PBEsol run on orthorhombic Ti3WCN in Imm2, no. 44 finished: longitudinal speed of sound in a polycrystal = 6.730 km/s, transverse speed of sound in a polycrystal = 3.751 km/s, elastic Debye temperature = 535.6 K
PET-OMat-S (machine-learned potential) run on cubic V2MoIr in Fm-3m, no. 225 finished: longitudinal speed of sound in a polycrystal = 5.658 km/s, transverse speed of sound in a polycrystal = 2.886 km/s, elastic Debye temperature = 398.4 K
PBEsol run on trigonal MnBi2O6 in P-31m, no. 162 (remark: not the ground state) finished: longitudinal speed of sound in a polycrystal = 5.284 km/s, transverse speed of sound in a polycrystal = 2.605 km/s, elastic Debye temperature = 376.3 K
PBEsol run on orthorhombic Pd5PtAg2 in Immm, no. 71 finished: longitudinal speed of sound in a polycrystal = 4.637 km/s, transverse speed of sound in a polycrystal = 2.249 km/s, elastic Debye temperature = 305.0 K
PET-OMat-S (machine-learned potential) run on cubic YLi4Ag in F-43m, no. 216 finished: longitudinal speed of sound in a polycrystal = 3.407 km/s, transverse speed of sound in a polycrystal = 1.413 km/s, elastic Debye temperature = 179.5 K
PBEsol run on orthorhombic BaSrIn2N2 in Imma, no. 74 finished: longitudinal speed of sound in a polycrystal = 4.038 km/s, transverse speed of sound in a polycrystal = 2.263 km/s, elastic Debye temperature = 268.8 K
PBEsol run on Hf3ZrB4 in Cm finished: longitudinal speed of sound in a polycrystal = 6.089 km/s, transverse speed of sound in a polycrystal = 3.786 km/s, elastic Debye temperature = 531.1 K
PBEsol run on orthorhombic Ba2Mg3CdGe4 in C222, no. 21 finished: longitudinal speed of sound in a polycrystal = 4.226 km/s, transverse speed of sound in a polycrystal = 2.505 km/s, elastic Debye temperature = 285.9 K
PBEsol run on orthorhombic AlGa3Sb2Bi2 in Fmm2, no. 42 finished: longitudinal speed of sound in a polycrystal = 3.624 km/s, transverse speed of sound in a polycrystal = 2.040 km/s, elastic Debye temperature = 217.0 K
LDA run on half-Heusler LiAlSn in F-43m, no. 216 finished: longitudinal speed of sound in a polycrystal = 4.935 km/s, transverse speed of sound in a polycrystal = 2.961 km/s, elastic Debye temperature = 353.5 K
PET-OMAD-S (machine-learned potential) run on cubic ScZrRh2 in Fm-3m, no. 225 finished: longitudinal speed of sound in a polycrystal = 4.825 km/s, transverse speed of sound in a polycrystal = 1.926 km/s, elastic Debye temperature = 254.0 K
PBEsol run on triclinic Mg2Ag2Ga2Se3S3 in P1, no. 1 finished: longitudinal speed of sound in a polycrystal = 4.286 km/s, transverse speed of sound in a polycrystal = 1.941 km/s, elastic Debye temperature = 228.5 K
PBEsol run on triclinic Au2Al2SeS3 in P1, no. 1 finished: longitudinal speed of sound in a polycrystal = 4.274 km/s, transverse speed of sound in a polycrystal = 2.208 km/s, elastic Debye temperature = 275.2 K
HSE06 run on monoclinic Ta2Nb2Pt in Cm, no. 8 finished: longitudinal speed of sound in a polycrystal = 4.697 km/s, transverse speed of sound in a polycrystal = 2.317 km/s, elastic Debye temperature = 300.2 K
r2SCAN run on orthorhombic ordered GaP0.6As0.4 in Imm2, no. 44 finished: longitudinal speed of sound in a polycrystal = 5.768 km/s, transverse speed of sound in a polycrystal = 3.412 km/s, elastic Debye temperature = 406.7 K
PBEsol run on monoclinic La6Sb2AsTe3 in C2/m, no. 12 finished: longitudinal speed of sound in a polycrystal = 4.005 km/s, transverse speed of sound in a polycrystal = 2.213 km/s, elastic Debye temperature = 230.8 K
PET-OMAD-S (machine-learned potential) run on YRhTe in F-43m finished: longitudinal speed of sound in a polycrystal = 4.623 km/s, transverse speed of sound in a polycrystal = 2.417 km/s, elastic Debye temperature = 285.9 K
MACE-MPA-0 (machine-learned potential) run on In3Ga2As4P in Cm finished: longitudinal speed of sound in a polycrystal = 4.251 km/s, transverse speed of sound in a polycrystal = 2.245 km/s, elastic Debye temperature = 250.2 K
PBEsol run on zinc-blende gallium antimonide finished: longitudinal speed of sound in a polycrystal = 4.069 km/s, transverse speed of sound in a polycrystal = 2.342 km/s, elastic Debye temperature = 253.3 K; vs experiment: longitudinal speed of sound = 4.26 km/s (298 K), transverse speed of sound = 2.52 km/s, Debye temperature = 266 K
PBEsol run on monoclinic InGaSTe2 in Cc, no. 9 finished: longitudinal speed of sound in a polycrystal = 2.815 km/s, transverse speed of sound in a polycrystal = 1.654 km/s, elastic Debye temperature = 174.9 K
PBEsol run on tetragonal Hf6ZrTiPd4 in I4mm, no. 107 finished: longitudinal speed of sound in a polycrystal = 4.267 km/s, transverse speed of sound in a polycrystal = 2.177 km/s, elastic Debye temperature = 274.6 K
PBEsol run on NaLiZnSeS in Cm finished: longitudinal speed of sound in a polycrystal = 4.405 km/s, transverse speed of sound in a polycrystal = 2.516 km/s, elastic Debye temperature = 310.8 K
PBEsol run on orthorhombic Hf4NbMo in Cmmm, no. 65 finished: longitudinal speed of sound in a polycrystal = 3.959 km/s, transverse speed of sound in a polycrystal = 1.988 km/s, elastic Debye temperature = 246.1 K
SevenNet-0 (machine-learned potential) run on AlGa2B2P5 in Imm2 finished: longitudinal speed of sound in a polycrystal = 6.318 km/s, transverse speed of sound in a polycrystal = 3.240 km/s, elastic Debye temperature = 422.9 K